Computed values

With r2SCAN+rVV10, we obtain for the (100) surface of SnS [I4/m] (16.6 Å film) a surface energy of 0.2 J/m2.
Calculations on a (1 0 0)-oriented tetragonal Ag1 Sc1 Te2 surface [P-42₁m] (thickness t = 13.4 Å) with DFT-PBEsol yield an electron affinity of 4.8 eV.
With N12-SX, we obtain for the V_Sc (q = 0) defect in rhombohedral Ga1 In2 N5 Sc2 [R-3m] (simulation box of 30 atoms) (remark: doubtful: the moment doesn't fit the electron count, so bands are partly filled on this k-mesh) a computed widest gap near the Fermi level of 2.347 eV, a computed gap between filled and empty levels of 0.000 eV, a net spin moment of the cell of 1.222 μB and a largest spin moment on one atom of 0.357 μB.
With DFT-PBEsol, we obtain for a (1 0 0)-oriented tetragonal Ag2 Ca1 S4 Sn1 surface [I-42m] (thickness t = 15.3 Å) an ionization energy of 5.6 eV.
With DFT-r2SCAN, we obtain for tetragonal Hf1 Rh4 Si1 Zn2 [P4/mmm] a density of states within about 0.4 eV of the Fermi level of 0.232 states/eV per atom.
Calculations on the (010) surface of LiNd2O3H [Immm] (3.6 Å film) with DFT-PBEsol yield a net moment of 0.9 μB/atom.
With DFT-PBEsol, we obtain for a (1 0 0)-oriented tetragonal Cu1 Mo1 Rh2 surface [I4/mmm] (thickness t = 7.7 Å) a work function of 4.9 eV.
Calculations on an atomically thin sheet of monoclinic Sb1 Sc1 Se2 Te1 [Cm] (2L) with rVV10 (remark: doubtful: the gap is so narrow that the bands may be inverted) yield a hole mass (harmonic mean over directions) of 0.911 m_e.
With DFT-HSE06, we obtain for Fe substituting for V in MgV2P2O10 [C2/m] (1 in 6) a computed gap between filled and empty levels of 1.676 eV, a net spin moment of the cell of 9 μB and a largest spin moment on one atom of 3.182 μB.
Calculations on CdAl4Sb3AsSe [Pm] with DFT-r2SCAN yield a computed band gap of 0.9 eV.
With DFT-PBEsol, we obtain for a (11-20)-oriented hexagonal Ni2 Te1 Y2 surface [P-6m2] (thickness t = 4.0 Å) a surface energy of 1.2 J/m2.
Calculations on the V_Se (q = 0) defect (site 1 of 2) in triclinic Hg1 Se1 Te2 Zn2 [P1] (pure-element reservoirs, 24-atom supercell) with DFT-HSE06 (remark: doubtful: it includes the strain energy of another functional's geometry) yield a defect formation energy of 2.1 eV.
Calculations on In2Al2PSbAs2 [Cmm2] with DFT-PBEsol yield a bulk modulus of 62 GPa.
With r2SCAN+rVV10, we obtain for orthorhombic Hf2 Mo1 Pt1 Si2 [Pmn2₁] a volume of 16 Å³/atom.
Calculations on a (10-10)-oriented trigonal N3 Sc2 Zr1 surface [P-3m1] (thickness t = 11.0 Å) with DFT-r2SCAN yield a density of states within about 0.2 eV of the Fermi level of 0.203 states/eV per atom.
Calculations on a (1 1 0)-oriented cubic K1 Na2 P1 surface [Fm-3m] (thickness t = 12.7 Å) with DFT-HSE06 yield a surface energy of 0.4 J/m2.
Calculations on the V_Ba (q = 0) defect (site 3 of 3) in orthorhombic Ba4 Se1 Te3 [Pmmm] (simulation box of 32 atoms) with DFT-r2SCAN (remark: doubtful: the moment doesn't fit the electron count, so bands are partly filled on this k-mesh) yield a net spin moment of the cell of 1.47 μB and a largest spin moment on one atom of 0.338 μB.
With DFT-r2SCAN, we obtain for the V_Sr (q = 0) defect in tetragonal Ge1 Rh1 Si2 Sr1 [I4mm] (simulation box of 25 atoms) a density of states within about 0.4 eV of the Fermi level of 0.412 states/eV per atom.
With SevenNet-l3i5+D3(BJ) (machine-learned potential), we obtain for In8Te2Se3S3 [Cm] a lowest optical phonon at the zone centre (negative if imaginary) of 27.51 cm⁻¹.
With DFT-PBEsol, we obtain for Bi substituting for Au in L12 AuCu3 [Pm-3m] (1 in 8) a density of states within about 0.4 eV of the Fermi level of 0.289 states/eV per atom.
Calculations on the V_Ni (q = 0) defect in tetragonal Ni1 Pd1 Sb2 Sr1 [P4/nmm] (simulation box of 30 atoms) with rMS-RPBEl yield a density of states within about 0.4 eV of the Fermi level of 0.534 states/eV per atom.
With r2SCAN+rVV10, we obtain for the V_Ni (q = 0) defect (next to 4 Ga and 8 Ni) in tetragonal Cu2 Ga1 Ni5 [I4/mmm] (pure-element reservoirs, 32-atom supercell) (remark: doubtful: it includes the strain energy of another functional's geometry) a defect formation energy of 1.5 eV.
With DFT-HSE06, we obtain for a (0 1 0)-oriented monoclinic Cd3 Mg2 S2 Se3 surface [Cm] (thickness t = 6.3 Å) a surface energy of 0.4 J/m2.
With DFT-HSE06, we obtain for a neutral Al vacancy in Pd4In3Al [R3] (32-atom cell, from the pure elements) (remark: doubtful: it includes the strain energy of another functional's geometry) a defect formation energy of 2.8 eV.
Calculations on Ir substituting for Co in FeCoAl2 [P4/mmm] (1 in 8) with DFT-PBEsol yield a density of states within about 0.4 eV of the Fermi level of 0.749 states/eV per atom, a spin polarisation near the Fermi level of -36.40 %, a net spin moment of the cell of 3.85 μB and a largest spin moment on one atom of 0.574 μB.
Calculations on a (1 1 0)-oriented triclinic Cl6 Hg1 K2 Mn1 surface [P-1] (thickness t = 7.2 Å) with DFT-HSE06 (remark: not the ground state) yield a surface energy of 0.0 J/m2.
Calculations on Li substituting for Zn (site 3 of 5) in Ca2Zn7In [C222] (1 in 21) with r2SCAN+D3(BJ) yield a substitution energy of -0.1 eV.
With DFT-r2SCAN, we obtain for tetragonal Al1 Co1 Ir1 Ta1 [P4mm] a lattice constant a of 2.851 Å and a lattice constant c of 6.711 Å.
With DFT-HSE06, we obtain for a (11-20)-oriented trigonal Br6 Cs2 Ir1 Li1 surface [P-3m1] (thickness t = 14.9 Å) an ionization energy of 6.1 eV.
With DFT-HSE06, we obtain for a (0 1 0)-oriented monoclinic F6 Sr1 Zn2 surface [C2/m] (thickness t = 4.0 Å) a computed smallest direct gap of 6.936 eV.
With WC, we obtain for a (1 1 0)-oriented cubic Au1 In1 Sc1 Zn1 surface [F-43m] (thickness t = 11.7 Å) a work function of 4.3 eV.
Calculations on the (001) surface of BaNiSn [P213] (10.3 Å film) with DFT-r2SCAN yield a mean distance to the nearest neighbour of 2.624 Å, a distance between the film's outermost nuclei of 8.605 Å and a shortest distance between two atoms of 2.419 Å.